Calculated properties

## Sb on Si's site with added H near the interface of nitrided SiO2 on the polar faces of 4H-SiC, 3.1 Å into the 4H-SiC from interface 1, the Si face, (0001), of 4H-SiC against nitrided SiO2
HISS results
remark: one site in one model; its depth differs with its charge; not checked against measurements
energy required to remove the H atom to a free neutral atom at fixed defect charge +1: 1.88 eV
energy required to remove the H atom to a free neutral atom at fixed defect charge 0: 3.78 eV
H binding energy EB w.r.t. the free atom in the p-type limit (EF at the VBM of 4H-SiC, positive means bound): 3.32 eV
energy gain on capture of a neutral H atom from vacuum (Fermi level at the centre of the 4H-SiC gap, positive if exothermic): 2.18 eV
energy cost of removing the bound H as a free atom with EF at the conduction band edge of 4H-SiC: 3.65 eV

## Al2O3 layer on the 4H-SiC(0001) surface, O atom (bonded to 4 Al at 1.81 to 2.13 Å; 2.3 Å from the defect's centre; 5.0 Å into the amorphous Al2O3 from the interface at the Si face (0001) of 4H-SiC) at an O vacancy (charge 0; 5.3 Å into the amorphous Al2O3 from the interface at the C face (000-1) of 4H-SiC) in a stack
HSE06 ΔSCF results
remark: atoms' shifts narrowly missed their lab check; one small model of the interface; not converged with the cell's size
O 1s binding energy shift relative to the average inside the defect-free amorphous Al2O3: 0.25 eV

## AlH2Cp adsorbed on Al/Cu-terminated η2-CuAl(001) (axes b < c < a)
rev-vdW-DF2 results
remark: this method missed its lab check on binding energies
harmonic free energy of adsorption at 10 Pa and 200 °C: -0.79 eV
harmonic free energy of adsorption at 10 Pa and 300 °C: -0.52 eV
harmonic free energy of adsorption at 10 Pa and 400 °C: -0.25 eV

## superlattice built from repeated rutile TiO2/GeO2 (101) bilayers, period: 2 + 2 cation planes, stress: zero, space group: P21/c
DD-PBE0 on r2SCAN+rVV10 geometries results
remark: not checked against measurements
calculated band-gap energy: 3.8 eV

## amorphous Ga-Zn oxide (Ga:Zn = 2:1), O atom (bonded to 3 Ga; 2.97 Å from the defect) at an O vacancy (charge +2; the missing O was bonded to 2 Ga and 1 Zn; nearest metals Ga at 2.0 Å, Ga at 2.3 Å, Zn at 2.5 Å, Ga at 3.1 Å and Ga at 3.4 Å)
r²SCAN results
remark: not checked against measurements; a learned potential made the glass; includes a lasting rearrangement of the glass; without the cell's charged background, about 0.2 eV higher per unit of positive charge; with the core hole its sign may differ
ΔEB(O 1s, initial state) with respect to the pristine-film O average: 0.69 eV
initial-state O 1s core-level binding energy shift relative to the same atom in the defect-free structure: -0.03 eV

## a-InGaO (In:Ga = 1:1), nearest metal to an H on metal at interstitial H (charge -1)
HSE06 on r2SCAN geometries results
remark: such values missed their lab check, which had only other elements; a learned potential made the glass; some sites include a lasting rearrangement of the glass; most sites probably have a lower form
¹¹⁵In NMR quadrupolar coupling magnitude abs(C_Q), averaged over 12 In sites: 289 MHz
lowest absolute value of C_Q(¹¹⁵In) across 12 sites occupied by indium: 184 MHz
maximum magnitude of the ¹¹⁵In quadrupolar coupling constant C_Q over 12 In sites: 467 MHz
standard deviation (1σ) of the magnitude of the ¹¹⁵In quadrupolar coupling constant C_Q over 12 In sites: 93 MHz
size of the quadrupole coupling C_Q of ¹¹⁵In, mean over the 4 sites where it's bonded to 4 O and 1 H: 240 MHz
size of the quadrupole coupling C_Q of ¹¹⁵In, mean over the 6 sites where it's bonded to 5 O and 1 H: 270 MHz

## amorphous InGaZnO4 (cooled at 270 K/ps), In atom (neighbours O at 2.07, 2.10, 2.13, 2.13 and 2.17 Å; nearest metal Ga at 3.10 Å; 5.12 Å from the defect) at an O vacancy holding one H (charge 0; as H on metal; the missing O was bonded to 1 In, 1 Ga and 2 Zn; nearest metals Ga at 1.8 Å, Zn at 1.9 Å, Zn at 2.2 Å, In at 2.4 Å and Zn at 3.4 Å)
r²SCAN results
remark: a learned potential made the glass; it may ionize in a larger cell; this form is never the stable one in HSE06
s-orbital spin population in the atom's PAW sphere: 0.005 electrons
np↑ − np↓ within the atomic PAW sphere: 0.001 electrons
d-orbital spin population in the atom's PAW sphere: 0.001 electrons

## rearranged form of amorphous SiO2 with F, one impact of a neutral 35 eV Ar atom, incident along the normal, aimed at a point 0.1 Å from the highest atom, which is F, on a line that passes 0.10 Å from F 0.8 Å above the top and 1.02 Å from Si 0.4 Å below the top, slab at 0 K
r2SCAN molecular dynamics results
remark: the total energy wasn't well conserved; the slab is thin for this impact; one trajectory, not a mean; a learned potential made the glass
kinetic energy of the remaining atoms at the end of the simulation (864 fs): 2.53 eV
ΔE_pot at end of run (864 fs): 6.73 eV
total energy absorbed by the damping that represents the bulk at the final time of 864 fs: 26.82 eV

## cubic yttrium sesquioxide, Bi substitutional on Y (Bi_Y), charge +1, spin 1/2, on the Y site with 6 O at a mean 2.28 Å, about S6 symmetry, nucleus: O with 1 Bi at 2.26 Å and 3 Y at 2.29 to 2.37 Å, 2.26 Å from the atom with the most spin, mean of 6 alike
HSE06 results
remark: this charge is never the stable one
a_iso(¹⁷O): -40.4 MHz
¹⁷O dipolar hyperfine coupling T (A∥ = a_iso + 2T): -20.2 MHz
e²qQ/h for ¹⁷O: -4.25 MHz
EFG asymmetry (Vxx − Vyy)/Vzz: 0.14
net spin within the atom's Voronoi cell: 0.124 electrons
s-orbital spin population in the atom's PAW sphere: 0.005 electrons

## Si(100)-(2×1):Br with one Br on each dimer atom, etch step (*Si)2SiBr2 → the surface without it + SiBr2(g) (SiBr2 leaving; once the site has reacted with 1 Br2), periodic surface cell, 1.18 nm² in area
RPBE//r2SCAN+rVV10 results
remark: not checked against measurements; includes the strain of a crowded layer; one ligand starts as a bridge to another atom; other bonds change too
reaction energy excluding product desorption: -1.10 eV

## the aqueous cleavage of the Si-O bond of Si(CH3)(OH)2-OSiH3 (a cluster model of a low-k organosilicate) by OH⁻, 4 further explicit waters, etchant at 1 mol/L, associative path
r2SCAN-D4/SMD//B3LYP-D4 results
remark: this method missed its lab check
ΔG‡(25 °C, largest rise from reactants or any earlier minimum): 65.5 kJ mol⁻¹
common logarithm of the transition-state theory (TST) rate per bond per second in 1 molar etchant at 25 °C: 1.3

## α-aluminum(III) oxide (R-3c), defect pair of a Ga substitutional on Al and a Ge substitutional on Al (Ga_Al–Ge_Al), charge 0, spin 1/2, about C3 symmetry, nucleus: Al with 6 O at 1.84 to 1.98 Å, 2.85 Å from the atom with the most spin, mean of 3 alike
DD-PBE0 on HSE06 geometries results
remark: this charge is never the stable one; the isotropic part lacks core polarization
isotropic component of the aluminum-27 hyperfine interaction: -4.48 MHz
b(²⁷Al) = (A∥ − A_iso)/2: 0.47 MHz